Calculated properties

| Crystal | Symmetry | Method | Result |
|---|---|---|---|
| PdAu2Bi2Sb2 | C2/m | HSE06 | calculated band gap with SOC 0.00 eV |
| ZrTi2AuC | P4/mmm, no. 123 | r2SCAN | stiffness matrix element C11 360 GPa; stiffness matrix element C12 88.8 GPa; stiffness matrix element C13 72.3 GPa; stiffness matrix element C33 367 GPa; stiffness matrix element C44 89.5 GPa; stiffness matrix element C66 104 GPa |
| MnPdRh2S8 | P2/m, no. 10 | r2SCAN | plasma frequency ω_p 2.62 eV; Fermi-surface rms average of v_F 3.03 ×10⁵ m/s; product of resistivity and mean free path 23.4 ×10⁻¹⁶ Ω m²; plasma frequency along the direction where it is lowest 2.32 eV; largest principal plasma frequency 2.92 eV; resistivity scaling figure of merit ρλ for the best axis 19.1 ×10⁻¹⁶ Ω m² |
| La2CuScSe5 | Cmc21, no. 36 | r2SCAN | electric field gradient (EFG) V_zz at copper nuclei 3.55 ×10²¹ V/m²; quadrupole asymmetry parameter for copper 0.19; magnitude of e²qQ/h at the Cu site 18.9 MHz; highest nuclear quadrupole resonance frequency of copper 9.49 MHz; electric field gradient (EFG) V_zz at scandium nuclei -2.31 ×10²¹ V/m²; quadrupole asymmetry parameter for scandium 0.45 |
| ErCuS2 | Pnma, no. 62 | r2SCAN shifted to the HSE06 gap | refractive index for 589 nm light polarised parallel to the a-axis 2.66; index of refraction along b at a wavelength of 589 nm 2.83; refractive index for 589 nm light polarised parallel to the c-axis 2.84 |
| Rb2CaCdSb2 | Ibam, no. 72 | r2SCAN+rVV10 shifted to the HSE06 gap | calculated energy difference ΔE (absorption onset minus band gap) 0.24 eV; direct absorption onset at α = 10 μm⁻¹ 2.30 eV; α_direct at λ = 589 nm 2.8 per μm; ideal solar cell efficiency for a 0.5 μm thick absorber with direct absorption only 20.3 % |
| PbO | Aem2 | r2SCAN+rVV10 | m_e*[010] 0.26 m_e; m_e* along c 0.28 m_e; electron effective mass m_e* along the a direction 0.51 m_e |
| NiPd4Se8 | R-3m | HSE06 | calculated energy band gap 0.0 eV |
| ZrPdSi | Pnma, no. 62 | r2SCAN | solar absorptance of an opaque sample 46 %; T_lum (film thickness 10 nm) 23 %; hyperbolic bandwidth 0.00 eV; mean imaginary part of the interband dielectric function from 800 to 2500 nm 32 |
| Sr2MgZn3In4 | P-4m2, no. 115 | r2SCAN | bulk elastic modulus 47 GPa |
| La2Mg2Sn3 | C2/m | r2SCAN | calculated band gap with SOC 0.00 eV |
| Ba6Pt2NBr3 | C2/m | r2SCAN+rVV10 | atomic volume 33 Å³/atom |
| Ta2NiIr | P4/mmm | r2SCAN | unscreened Drude plasma frequency ħω_p 6.35 eV; lowest plasmon frequency 15.27 eV; solar absorptance of an opaque sample 36 %; T_lum (film thickness 10 nm) 14 %; hyperbolic bandwidth 0.00 eV; mean imaginary part of the interband dielectric function from 800 to 2500 nm 34 |
| PdGaGe | F-43m | r2SCAN | Pd 4d PDOS at E_F (states/eV/Pd atom) 0.13; Ga 4s PDOS at E_F (states/eV/Ga atom) 0.046; Ga 4p PDOS at E_F (states/eV/Ga atom) 0.24; Ge 4s PDOS at E_F (states/eV/Ge atom) 0.041; Ge 4p PDOS at E_F (states/eV/Ge atom) 0.39 |
| La5YAu6 | Immm, no. 71 | r2SCAN | wavelength of the dip in R(λ) 720 nm; dip reflectivity R_dip 56 % |
| Ba2SiSe4 | P21/c, no. 14 | r2SCAN+rVV10 | average QTAIM charge of Ba 1.47 e; average QTAIM charge of Si 2.22 e; average QTAIM charge of Se -1.29 e |
| SrAg2NpBr8 | P-1 | r2SCAN+U | average QTAIM charge of Ag 0.51 e; average QTAIM charge of Sr 1.61 e; average QTAIM charge of Np 2.17 e; average QTAIM charge of Br -0.60 e |
| KFePdF6 | P312 | r2SCAN+U | onset of opposite-spin states below the top of the valence band 0.31 eV; conduction band edge splitting ΔE_c between spin channels 0.27 eV |
| La2AuGe3 | Imm2, no. 44 | r2SCAN | Fermi-level DOS including spin-orbit effects 0.54 per eV per atom |
| C5H9N2O8Y | C2221, no. 20 | HSE06 | calculated minimum direct band gap 6.44 eV; calculated band gap with SOC 6.37 eV |
| CsPb(BF4)Cl2 | P-4m2, no. 115 | r2SCAN shifted to the HSE06 gap+SOC | long-wavelength index of refraction 1.73; ε_inf 2.99; refractive index at 589 nm 1.79; long-wavelength refractive-index anisotropy 0.183; birefringence at 589 nm 0.235; ν_d 15 |
| La3Ni4Ga7 | C2/m, no. 12 | r2SCAN | lightness in the CIE L*a*b* color space 80; CIELAB a* (+ red, − green) 2; colour coordinate b* 4; C* 5 |
| AcAgPb | P63mc, no. 186 | r2SCAN | atomic volume 30 Å³/atom |
| NH4Fe(HAsO4)2 | P-1, no. 2 | r2SCAN+U | d_NN(H–O) 1.00 angstrom; d_NN(N–H) 1.02 angstrom; d_NN(As–O) 1.66 angstrom; d_NN(Fe–O) 1.96 angstrom |
| Y2GaSi2 | Immm, no. 71 | r2SCAN | stiffness matrix element C44 45.7 GPa; stiffness matrix element C55 82.8 GPa; stiffness matrix element C66 49.1 GPa |
| HfVF6 | C2/m | HSE06 | calculated minimum direct band gap 4.11 eV; calculated band gap with SOC 3.97 eV |
| Zr3TaNi2 | Fmm2, no. 42 | r2SCAN | reflectivity (450 nm) 53 %; reflectivity (550 nm) 63 %; reflectivity (633 nm) 65 %; reflectivity (650 nm) 65 % |
| BaS2F10 | C2/c, no. 15 | r2SCAN+rVV10 shifted to the HSE06 gap | direct absorption onset at α = 1 μm⁻¹ 6.41 eV; calculated energy difference ΔE (absorption onset minus band gap) 0.01 eV; direct absorption onset at α = 10 μm⁻¹ 6.46 eV; α_direct at λ = 589 nm 0.00 per μm; ideal solar cell efficiency for a 0.5 μm thick absorber with direct absorption only 0.0 % |
| Sr6Pd3Pt | P21/m, no. 11 | r2SCAN | average QTAIM charge of Sr 1.18 e; average QTAIM charge of Pd -1.73 e; average QTAIM charge of Pt -1.88 e |
| Pt9InGa2 | P4/mmm | r2SCAN | atomic volume 15 Å³/atom |
| Eu2Os2Si2B | C2/m, no. 12 | r2SCAN | d_NN(Os–B) 1.97 angstrom; d_NN(Os–Si) 2.39 angstrom; d_NN(Eu–B) 2.80 angstrom |
| YMnCo4 | F-43m | r2SCAN | crystal density 7.53 g/cc |